Calculated properties

crystal; space group; case; method; result
TaIrO₅; P-1; -; r2SCAN+rVV10; "theoretical density 9.63 g/cm^3; E_compound − E_competing phases 75 meV/atom; crystal binding energy relative to isolated atoms 6.23 eV atom⁻¹"
Hf₂Sc₆H₁₅; Imm2; (011) surface plane; r²SCAN; specific surface energy 1.04 J m-2